## O vacancy near the interface of the (001) face of monoclinic ZrO2 on amorphous SiO2, interface 2, 1.8 Å deep in monoclinic ZrO2, 3 bonds to Zr
HSE06 results
remark: one site in one model; this method missed its lab check
Et − EV (+1/0, m-ZrO2): 4.18 eV
thermodynamic transition level (+1/0) below the monoclinic ZrO2 CBM: 1.03 eV
thermodynamic transition level ε(+1/0) relative to the valence band maximum of amorphous SiO2: 4.80 eV
E_CBM(a-SiO2) − ε(+1/0): 2.67 eV

## amorphous multicomponent oxide with In, Ga and Zn cations in a mole ratio of 3:1:1, O atom (neighbours Zn at 1.95 Å (which has 4 O), In at 2.11 Å (5 O), In at 2.15 Å (5 O); 2.57 Å from the defect) at interstitial H (charge -1; as H on metal; nearest metals In at 1.8 Å, In at 2.3 Å, In at 2.7 Å, In at 3.0 Å and Ga at 3.2 Å)
HSE06 ΔSCF on r2SCAN geometries results
remark: not checked against measurements; a learned potential made the glass; usually not the lowest form at this charge; without the cell's charged background, about 0.2 eV higher per unit of positive charge
O 1s chemical shift in binding energy, referenced to the average of all O sites in the defect-free film: -0.72 eV

## Ru interstitial in a-ZrSiO4, q = +1, cell-to-cell mean
HSE06 on r2SCAN geometries results
remark: not checked against measurements; a learned potential made the glass; an electronic state is unsure
migration barrier over 10 Å from the lowest-energy site: 1.71 eV

## disilicon dinitride oxide in Cmc21, No. 36, Cr-for-Si substitution (CrSi), total magnetization (μB): 2 for q = 0, 3 for q = -1
r²SCAN results
mass-weighted atomic displacement between the relaxed 0 and -1 charge states: 1.99 amu^½ Å
peak atomic displacement for the 0/-1 charge-state pair: 0.31 angstrom

## alpha-cristobalite SiO2 (101) surface, single silanol coverage 4.9 /nm², reaction O-H* + Co(iPr-amd)2 → O-Co(iPr-amd)* + HiPr-amd (first ligand exchange; iPr-amd = N,N'-diisopropylacetamidinato), cell cross-section 1.63 nm² parallel to the surface
ωB97M-V//r2SCAN+rVV10 results
remark: not checked against measurements; its electronic state is in doubt
adsorption energy before reaction (negative if bound): -1.06 eV

## clean beta-phase Si3N4(10-10) substrate after O3 adsorption, undissociated, 0.76 molecules/nm²
r2SCAN+rVV10 results
remark: a bond of the surface opens
net Bader charge of the adsorbate: -1.68 e
vacuum-level change caused by the adsorbate: 0.10 eV

## am-Al2O3 with a surface OH concentration of 7.2 per nm², C atom (bonded to 3 H and Si; one of 3 alike) of intact adsorbed SiMe3(NMe2), areal coverage of 0.90 per square nanometer
HSE06 ΔSCF on r2SCAN+rVV10 geometries results
remark: not checked against measurements; one small patch, and a learned potential made the glass; the surface is metastable, as it has a lower form
C 1s core-level shift relative to C bonded to 3 H and one Si in gas-phase SiMe3(NMe2): 0.06 eV

## gas-phase dissociative electron attachment e⁻ + MnCp(C2Me2)(CO) → Mn(C2Me2)(CO) + Cp⁻, C2Me2: 2-butyne
B2GP-PLYP-D3(BJ)//ωB97X-D3(BJ) results
remark: not checked against measurements; a ground state's spin is unsure; spin-contaminated
0 K thermochemical threshold energy: 1.98 eV

## O vacancy with 2 N in place of 2 O beside it near the interface of Al2O3 on Al0.25Ga0.75N(0001), 0.8 Å deep in a-Al2O3 on Ga-face Al0.25Ga0.75N (0001), interface 1
HSE06 results
remark: one site in one model; this method missed its lab check
isotropic 14N hyperfine splitting constant of the atom bearing the most spin density, in the +1 charge state: 32.9 MHz

## lone F ad-atom on Pd(100)
transition-state theory on RPBE with PBEsol's prefactor results
remark: the same calculation in r2SCAN+rVV10 missed its lab check on barriers; the slab's magnetism may be an artefact
per-path rate constant for hopping in the lowest-barrier direction at 25 °C: 8.6e+10 s⁻¹
per-path rate constant for hopping in the lowest-barrier direction at 100 °C: 2e+11 s⁻¹

## Al(CH3CH(CH2)CH3)2Cl adsorbed on Al/Cu-terminated η2-CuAl(001) (axes b < c < a)
optB88-vdW//rev-vdW-DF2 results
remark: the same calculation in rev-vdW-DF2 missed its lab check on binding energies
ΔG of adsorption at 200 °C and a pressure of 10 Pa, harmonic adsorbate model: -0.70 eV
ΔG of adsorption at 300 °C and a pressure of 10 Pa, harmonic adsorbate model: -0.40 eV
ΔG of adsorption at 400 °C and a pressure of 10 Pa, harmonic adsorbate model: -0.10 eV

## Ca-doped GaAs (F-43m, 3.4×10²⁰ cm⁻³, 1.56% of Ga sites substituted), periodically repeated neutral dopants, lattice constants fixed at the undoped r2SCAN values, no SOC
TASK on r2SCAN geometries results
remark: not checked against measurements
band velocity at the Fermi surface normalized to the undoped band's (corrected for the dopant array's band folding): 0.73
Bloch character of the unfolded band at the Fermi energy: 72 %
Ca character of the band at the Fermi surface: 3.1 %
site-projected band weight at the Fermi surface (replaced atom, before doping): 0.4 %

## gaseous InCl2, name: indium dichloride
binary-encounter-Bethe (BEB) theory on G0W0 levels//ωB97X-D3(BJ) results
remark: not checked against measurements
σ_ion (total, electron impact, 10 eV): 0.0701 Å²
σ_ion (total, electron impact, 12 eV): 0.363 Å²
σ_ion (total, electron impact, 15 eV): 2.14 Å²
σ_ion (total, electron impact, 20 eV): 4.87 Å²
σ_ion (total, electron impact, 30 eV): 8.16 Å²
σ_ion (total, electron impact, 50 eV): 10.8 Å²

## bare, unpassivated (100) TiN, Si atom (bonded to C and 3 Cl, and to N of the surface) of intact adsorbed SiMeCl3, areal coverage of 0.86 per square nanometer
r2SCAN ΔSCF on r2SCAN+rVV10 geometries results
remark: not checked against measurements; at best metastable, as a reacted form is lower
core-level Si 2p3/2 binding-energy shift (relative to Si bonded to C and 3 Cl in gaseous SiMeCl3, after adding the adsorbate-free surface's work function): -4.01 eV
initial-state part of the Si 2p3/2 shift (relative to Si bonded to C and 3 Cl in gaseous SiMeCl3, after adding the adsorbate-free surface's work function): -1.06 eV
final-state (screening) part of the Si 2p3/2 shift (relative to Si bonded to C and 3 Cl in gaseous SiMeCl3, after adding the adsorbate-free surface's work function): -2.95 eV

## cleavage of the Si–O bond in the Ga silicate model cluster Si(OH)3-OGa(OH)2(H2O) by aqueous HF2⁻, +3 explicit H2O, 1 M etchant, associative route, 2nd alternative to the lowest route found
ωB97M-V/C-PCM//B3LYP-D4 results
remark: this method missed its lab check; the metal has fewer neighbors than in many solids, so may react far more easily than its film; the metal may hold too few waters; forms with a further bridge, which can be much lower, were left out
Gibbs free energy barrier at 25 °C (largest rise from the reactants or any preceding minimum): 49.5 kJ/mol

## A-lanthanum oxide, H interstitial adjacent to a Si-for-La substitution (H(i)–Si(La)), charge +2, C1 but nearly Cs symmetry, local vibrational mode: the highest of 7, mainly a stretch of O-H
PBEsol at r2SCAN's lattice results
remark: may depend on the cell's size and k-points
harmonic wavenumber ν̃: 3138 1/cm